Computed values

Task: estimate the HSE06 result for the potassium barium copper oxide K₇Ba₅Cu₇O₁₂ (Cm) (temperature: 450).
Answer: lattice contribution to the thermal conductivity at 450 K, maximum over all directions (Boltzmann transport, HSE06) 1.09 W m-1 K-1, κL,avg (450 K, isotopically pure, BTE, HSE06) 1.01 W m-1 K-1, relative contribution of four-phonon processes to the scattering of heat-carrying modes at 450 K, from the Boltzmann transport equation with HSE06 16.1 %, HSE06 BTE mean free path Λ50 at 50% thermal conductivity accumulation at 450 K 32.3 nm, BTE-calculated a-axis lattice thermal conductivity κL at T = 450 K at the HSE06 level 1.00 W m-1 K-1 and bb component of the lattice thermal conductivity tensor at 450 K (BTE with HSE06 force constants) 0.94 W m-1 K-1